Simulation summary

Compound	Symmetry	Case	Method	Remark	¹⁷⁷Hf A-tensor eigenvalue of smallest magnitude [MHz]	¹⁷⁷Hf principal hyperfine coupling constant (middle by magnitude) [MHz]	Largest-magnitude principal value of the ¹⁷⁷Hf hyperfine tensor [MHz]
m-hafnia	-	Ti(Hf), charge +1, spin 1/2, about C1 symmetry, nucleus: Hf with 7 O at 2.03 to 2.27 Å, 2.27 Å from the atom with the most spin	HSE06	hardly checked against measurements for such a metal; the isotropic part lacks core polarization	-11.5	-12.1	-13.6
monoclinic ordered Hf₀.₅Zr₀.₅O₂	Pc	N(O)-V(O) associate, polar orthorhombic phase, Hf and Zr in alternate (001) planes, charge 0, spin 1/2, on the O site with 1 Hf and 2 Zr at a mean 2.11 Å and the O site with 2 Hf and 2 Zr at a mean 2.19 Å, about C1 symmetry, nucleus: Hf with 5 O at 2.08 to 2.19 Å and 1 N at 2.13 Å, 3.93 Å from the atom with the most spin	HSE06	the isotropic part lacks core polarization	47.7	49.6	68.9
HfSiO4	I41/amd	vacancy of Si, charge -2, spin 1, about C2 symmetry, nucleus: Hf with 8 O at 1.98 to 2.42 Å, 2.13 Å from the atom with the most spin, mean of 2 alike	HSE06	this charge is never the stable one; the isotropic part lacks core polarization	-0.64	-1.00	1.44